compound & case & functional & remark & result \\
\hline
O-covered TiN(111) (1 ML O in the sites the next N layer would occupy), 1/3 of the O carrying H & reaction [C5H13O2Si]* + Ru(tmm)(CO)3 → [C5H13O2Si]Ru(tmm)(CO)2* + CO (Ru(tmm)(CO)3 = tricarbonyl(trimethylenemethane)ruthenium) at a full inhibitor layer of trimethoxy(propyl)silane (bound by Si(nPr)(OMe)3 + H* → SiC5H13O2* + CH4O; 1.8 per nm²), 1.62 nm² supercell & rev-vdW-DF2//r2SCAN+rVV10 & not checked against measurements & transition-state energy relative to the separated reactants 1.59 eV; activation barrier from the adsorbed state 2.09 eV; ΔE_rxn (separated reactants → adsorbed products) 1.27 eV; E(separated products) − E(separated reactants) 1.41 eV \\
clean Ru(0001) & reaction Hf(NEtMe)4 → Hf(NEtMe)3* + NEtMe* (Hf(NEtMe)4 = tetrakis(ethylmethylamido)hafnium) at a full inhibitor layer of butanal (bound by butanal → C4H7O* + ½ H2; 3.8 per nm²), less one molecule per cell,, 1.57 nm² supercell & rev-vdW-DF2//r2SCAN+rVV10 & not checked against measurements & transition-state energy relative to the separated reactants 0.68 eV; activation barrier from the adsorbed state 1.65 eV; change in transition-state energy on inhibition, inhibited minus uninhibited, most favourable site on each surface 3.00 eV; ΔE_rxn (separated reactants → adsorbed products) -0.93 eV \\